compound; symmetry; system; functional; remark; result
FePt3B2; Fmm2; -; r2SCAN meta-GGA; -; formation energy from the elements -0.01 eV atom⁻¹
Y2LuAlS6; No. 146; -; DD-r2SCANH; -; calculated smallest valence-to-conduction band gap at the same k-point 3.904 eV
SnGeSTe; No. 31; -; r2SCAN+rVV10; -; "harmonic mean of the directional hole effective masses 0.218 mₑ; highest phonon frequency at q = 0 for the cell used in the calculation 271.9 cm^-1"
YMnNiGe2; F222; -; DFT-LDA; doubtful: it includes the strain energy of another functional's geometry; energy of mixing ΔE_mix (reference states: YMn2Ge2 and YNi2Ge2, both in space group I4/mmm) 57.38 meV/atom
AgTaCl6; R-3; at 0.5 GPa; HSE06 hybrid DFT; -; "a 6.396 Å; lattice constant c 17.50 Å; density ρ 4.030 g cm⁻³; mean nearest-neighbour distance 2.405 Å; smallest first-neighbour distance of chlorine 2.353 Å; longest center-to-vertex distance in the Cl coordination polyhedron 2.353 Å"
Hf2SnO6; P-31m; -; MS1; -; atomic volume 12.1 A^3/atom
Cs3Au2Cl; Immm; -; r2SCAN meta-GGA; -; atomic volume 46.3 A^3/atom
AuBiS2; No. 166; -; DFT-LDA; -; calculated smallest valence-to-conduction band gap at the same k-point 1.325 eV
AgCdIrH6; No. 216; -; r2SCAN meta-GGA; -; conduction-band effective mass 0.61 mₑ
KGeAs; No. 156; -; PBEsol+D3; -; calculated E_g 0.29 eV
Cd6SeTe5; No. 146; -; vdW-DF3-opt2; -; calculated E_g 0.48 eV
Sc2ZrGaO; No. 123; -; MACE-MPA-0 (machine-learned potential); -; atomic volume 17.0 A^3/atom
NaAlSe2; No. 166; -; DFT (PBEsol); -; calculated E_g 1.58 eV
Y3Ni2Ag; No. 123; -; DFT-LDA; doubtful: it includes the strain energy of another functional's geometry; formation energy from the elements -0.34 eV atom⁻¹
KNaMg2P2; No. 99; -; r2SCAN meta-GGA; -; total (electronic + ionic) dielectric constant 13.6
RaSrBiAsO6; No. 146; -; r2SCAN meta-GGA; -; conduction-band effective mass 0.33 mₑ